r2SCAN predicts that Li4AlRh3O8 (R-3m) has an energy separation between the two highest valence bands of 0.07 eV. r2SCAN gives Na₃Li₂ReO₆ (C2/m) an energy separation between the two highest valence bands of 0.08 eV. r²SCAN+rVV10 predicts that Se₂S (C2) has an energy separation between the two highest valence bands of 0.59 eV. r2SCAN predicts that Cs2CaV2O7 (P21/c) has an energy separation between the two highest valence bands of 0.00 eV. r2SCAN gives Cu2ScGaO4 (P-3m1) an energy separation between the two highest valence bands of 0.00 eV. r²SCAN+rVV10 predicts that Ba₃B₂Se₆ (C2/m) has an energy separation between the two highest valence bands of 0.11 eV. r²SCAN+rVV10 gives Tl₃AtBr₂ (Immm) an energy separation between the two highest valence bands of 0.62 eV. r²SCAN+rVV10 predicts that Ca₆S₅ (C2/m) has an energy separation between the two highest valence bands of 2.93 eV. r²SCAN+rVV10 predicts that KSbCl₆ (C2/c) has an energy separation between the two highest valence bands of 0.00 eV. r²SCAN+rVV10 gives Cs₃Rb₂I₅ (C2/m) an energy separation between the two highest valence bands of 0.00 eV. r²SCAN+rVV10 predicts that K₄Sr₂TiP₄ (Cc) has an energy separation between the two highest valence bands of 0.00 eV. r2SCAN gives Zn₂SeS (R3m) an energy separation between the two highest valence bands of 0.00 eV. r2SCAN predicts that LaNb₃O₉ (P2₁/m) has an energy separation between the two highest valence bands of 0.00 eV. r²SCAN+rVV10 predicts that C₂₂H₃₂S₄ (P1̄) has an energy separation between the two highest valence bands of 1.50 eV. r2SCAN gives Sr₂C₃ (Fdd2) an energy separation between the two highest valence bands of 0.00 eV. r2SCAN predicts that Li₆MgO₄ (P4₂/nmc) has an energy separation between the two highest valence bands of 0.00 eV.